Calculated properties

Compound & Symmetry & Theory & Remark & Energy at which direct absorption first reaches 1 per micrometre [eV] & Computed absorption onset relative to the band gap [eV] & Energy at which direct absorption first reaches 10 per micrometre [eV] & Optical absorption coefficient for vertical transitions at a wavelength of 589 nm [per μm] & Ideal PCE at 0.5 μm absorber thickness (direct transitions only) [%] \\
\hline
monoclinic Y(HF)(BF$_{4}$)$_{2}$F & No. 11 & r2SCAN shifted to the HSE06 gap & - & 10.37 & 0.11 & 10.85 & 0.00 & 0.0 \\
orthorhombic CsK$_{2}$CaBr$_{5}$ & No. 71 & r2SCAN+rVV10 shifted to the HSE06 gap & - & 5.46 & 0.24 & 6.35 & 0.00 & 0.0 \\
Y2Te5O13 & P-1 & r2SCAN+rVV10 shifted to the HSE06 gap & - & 4.29 & 0.09 & 4.49 & 0.00 & 0.0 \\
KTlB2Cl8 & R-3 & r2SCAN+rVV10 shifted to the HSE06 gap & - & 6.62 & 0.02 & 6.66 & 0.00 & 0.0 \\
Cs4Pm3TmS8 & R-3m & r2SCAN+rVV10 shifted to the HSE06 gap & 4f levels left out & 3.39 & 0.43 & 3.60 & 0.00 & 1.7 \\
monoclinic KSrPuO$_{4}$ & No. 8 & r2SCAN shifted to the HSE06 gap & - & 3.05 & 0.24 & 4.78 & 0.00 & 3.2 \\
hexagonal Cs$_{2}$NaAu$_{3}$(CN)$_{6}$ & No. 194 & r2SCAN shifted to the HSE06 gap & - & 3.10 & 0.01 & 3.43 & 0.00 & 3.5 \\
AgMn6(P3O10)(P2O7)2 & P21/m & r2SCAN+U shifted to the HSE06 gap & - & 5.75 & 2.06 & 7.35 & 0.00 & 0.0 \\
trigonal TlGaPaCl$_{6}$ & No. 163 & r2SCAN+rVV10 shifted to the HSE06 gap & - & 4.71 & 1.31 & 5.71 & 0.00 & 0.2 \\
orthorhombic BiMg$_{2}$O$_{2}$(PO$_{4}$) & No. 63 & r2SCAN shifted to the HSE06 gap + spin-orbit coupling & - & 4.62 & 0.01 & 4.88 & 0.00 & 0.0 \\
RbCeF5 & C2/c & r2SCAN shifted to the HSE06 gap & - & 4.74 & 0.01 & 4.86 & 0.00 & 0.0 \\
TiSn9O20 & C2/m & r2SCAN shifted to the HSE06 gap & - & 4.03 & 0.76 & 4.71 & 0.00 & 0.1 \\
monoclinic Sr$_{2}$LuSbO$_{6}$ & No. 12 & r2SCAN shifted to the HSE06 gap & - & 5.67 & 0.17 & 6.31 & 0.00 & 0.0 \\
CsKGeSe2S & C2/m & r2SCAN+rVV10 shifted to the HSE06 gap & - & 3.17 & 0.36 & 3.75 & 0.00 & 2.7 \\
orthorhombic Cs$_{2}$BeTe$_{2}$ & No. 72 & r2SCAN+rVV10 shifted to the HSE06 gap & - & 3.40 & 0.14 & 3.81 & 0.00 & 1.6 \\
Ca2Cu3O5 & Immm & r2SCAN shifted to the HSE06 gap & - & 3.10 & 0.51 & 3.32 & 0.00 & 2.8 \\
C14H13N3O2S & P-1 & r2SCAN+rVV10 shifted to the HSE06 gap & - & 3.36 & 0.01 & 3.36 & 0.00 & 1.7 \\
monoclinic C$_{15}$H$_{17}$Cl$_{2}$NO & No. 9 & r2SCAN+rVV10 shifted to the HSE06 gap & - & 4.61 & 0.07 & 5.37 & 0.00 & 0.0 \\
orthorhombic yttrium oxytungstate & No. 19 & r2SCAN shifted to the HSE06 gap & - & 4.93 & 0.11 & 5.20 & 0.00 & 0.0 \\
orthorhombic Sr$_{3}$(Se$_{2}$O$_{5}$)(SeO$_{3}$)Cl$_{2}$ & No. 62 & r2SCAN shifted to the HSE06 gap & - & 5.10 & 0.17 & 5.80 & 0.00 & 0.0 \\
CmO(OH) & P21/m & r2SCAN shifted to the HSE06 gap & - & 4.74 & 0.27 & 5.36 & 0.00 & 0.0 \\
C10H10Cl2CuN2 & P21/c & r2SCAN+rVV10 shifted to the HSE06 gap & - & 3.47 & 0.04 & 5.22 & 0.00 & 0.8 \\
monoclinic VP$_{2}$O$_{7}$ & No. 15 & r2SCAN+U shifted to the HSE06 gap & - & 5.47 & 1.19 & 6.53 & 0.00 & 0.0 \\
monoclinic C$_{8}$H$_{20}$Cl$_{4}$N$_{2}$Pb & No. 14 & r2SCAN shifted to the HSE06 gap + spin-orbit coupling & - & 3.05 & 0.00 & 4.09 & 0.00 & 3.8 \\